Simulation summary

CaCdC₂O₆ (R3̄); DFT (LDA); formation energy referenced to the R3̄c phases of CaCO₃ and CdCO₃: -0.565 meV per atom